First-principles data

Formula & System & Method & Remark & Result \\
\hline
amorphous SiO2 with 4.1 OH per nm² & reaction Mo(CO)6 → Mo(CO)5* + CO, 1.45 nm² cell & rev-vdW-DF2//r2SCAN+rVV10 & r2SCAN+rVV10 missed its lab check on barriers; one patch of a glass that a learned potential made; the slab has a lower form & activation barrier relative to the adsorbed state 1.16 eV; transition-state energy relative to the separated reactants 0.52 eV \\
Si(100)-(2×1):OH,H with one OH and one H per dimer and the OH groups aligned along one side of the row & reaction O-H* + GaMe3 → O-GaMe2* + CH4 (first ligand exchange), 1.18 nm² cell & ωB97M-V//r2SCAN+rVV10 & r2SCAN+rVV10 missed its lab check on barriers & E$_a$ from the adsorbed state 1.09 eV; transition-state energy relative to the separated reactants 0.15 eV; reverse barrier from the adsorbed products 1.68 eV \\